monoclinic ZnAuGaS3 (Cm); G₀W₀@r2SCAN (with r2SCAN's spin-orbit coupling added); minimum vertical band gap from one-shot GW with spin-orbit coupling 1.48 eV; calculated energy of the minimum direct gap above E_g in G₀W₀ with SO coupling 0.01 eV